First-principles data

Task: estimate the r2SCAN result for hexagonal ordered Mg0.75Zn0.25O (P-6m2, hexagonal).
Answer: κl,avg (300 K) 31.15 W/mK, 300 K lattice thermal conductivity (LTC) transverse to the c axis 27.21 W/mK, c-axis component of the lattice thermal conductivity tensor at 300 K 39.02 W/mK and κl,avg (300 K, no isotope scattering) 32.45 W/mK

Q: What does r2SCAN+SOC give for trigonal Sn7Ge3PbSi (P3m1, trigonal) (at 4.5 GPa)?
A: The density of electronic states g(E) within roughly 0.4 eV on either side of the Fermi level is 0.058 states/eV per atom.